Simulation summary

With LAK on r²SCAN geometries, we obtain for an O atom (bonded to 2 In and 1 Ga; to 2 In, 1 Ga and 1 Zn without the defect; 2.91 Å from the defect) at interstitial H (charge -1; as H on metal; nearest metals Ga at 1.6 Å, In at 2.9 Å, Zn at 2.9 Å, In at 3.1 Å and Zn at 3.1 Å) in amorphous InGaZnO4 of low density (4.75 g/cm³) (remark: such values missed their lab check; a learned potential made the glass; the structure isn't a minimum in HSE06; usually not the lowest form at this charge; includes a lasting rearrangement of the glass) a nuclear quadrupole coupling constant C_Q of ¹⁷O of 4.19 MHz.